At the MS2 level, Ga2AlAs3 (Cm) shows a m_e* of 0.08 m₀. At the GGA-PBEsol level, Sr2HfSnO6 (Fm-3m) shows a volume per atom of 14 Å^3/atom. According to rVV10, TiAlI6 (R3) (at the lattice parameters of TiCrI6) has a B_0 of 21 GPa. At the LDA level, ordered WS1.75Se0.25 (P3m1) shows a harmonic average of the effective mass of holes over crystal directions of 0.813 m₀. At the r2SCAN0 level, ordered InP0.75As0.25 (Amm2) shows a calculated energy gap of 1.8 eV. At the r²SCAN level, ordered Mg0.5Zn0.5SnO3 (R3) (at 8 GPa) shows a m_e* of 0.28 m₀. According to PBE+U, Li3Fe4CoO8 (P-1) has a volume per atom of 10 Å^3/atom. At the r2SCAN+rVV10 level, WTa3STe7 (Pm) shows a ρ_calc of 8.891 g/cm3, an average distance from each atom to its closest neighbor of 2.721 angstrom, a unit cell dimension a of 6.470 angstrom, a lattice parameter b of 3.487 angstrom, a cell parameter along the c axis of 13.68 angstrom and an angle between the a and c axes of the conventional cell of 91.35 °. At the MACE-MPA-0 (machine-learned potential) level, MgCdZn8O10 (P3m1) (-1% uniaxial strain along [1-100]) shows a strain energy of 0.426 meV/atom and a stress along the uniaxial loading direction (positive for tension) of -1.064 GPa. As measured, AgTaO3 (perovskite type) has a density of 9.244 g/cm³ (X-ray cell volume). At the r²SCAN level, AgTaO3 (R-3c) shows a unit cell dimension a of 5.526 angstrom, a cell parameter along the c axis of 13.79 angstrom, a ρ_calc of 9.204 g/cm3 and an average distance from each atom to its closest neighbor of 2.081 angstrom. At the GGA-PBE level, TlSe (I4/mcm) (remark: doubtful) shows a N(E) within ~0.4 eV of E_F of 0.250 states/eV per atom. According to rev-vdW-DF2, Zr2Si3C3Sn2 (R3m) has a volume per atom of 16 Å^3/atom.